DFT results

With r2SCAN+rVV10//rev-vdW-DF2, we obtain for the elementary step CH3NC* + O* → CH2NC* + OH* on Cu(111) (remark: the same calculation in rev-vdW-DF2 missed its lab check) a reaction barrier referenced to the separately adsorbed reactants of 0.59 eV.
Calculations on the reaction Rh(Me-amd)(CO)2* + H* → Rh(CO)2* + HMe-amd* on Si-terminated MnP-type RhSi(011) (axes b < a < c) (HMe-amd: N,N'-dimethylacetamidine, Me-amd: N,N'-dimethylacetamidinate) with r2SCAN+rVV10//rev-vdW-DF2 (remark: the same calculation in rev-vdW-DF2 missed its lab check) yield a reaction barrier referenced to the separately adsorbed reactants of 0.54 eV.
Calculations on the reaction Rh(CH2CHCHCH2)(Cp)* + O* → Rh(cyclo[CCHCHCHCH])(CH2CHCHCH2)* + OH* on Rh(111) with rev-vdW-DF2 (remark: this method missed its lab check) yield a reaction barrier referenced to the separately adsorbed reactants of 1.28 eV.
With optB88-vdW//rev-vdW-DF2, we obtain for Me-amd* + N2H4* → HMe-amd* + NH2NH* on the Ru(10-11) surface (HMe-amd: N,N'-dimethylacetamidine, Me-amd: N,N'-dimethylacetamidinate) (remark: the same calculation in rev-vdW-DF2 missed its lab check) a reaction barrier referenced to the separately adsorbed reactants of 0.69 eV.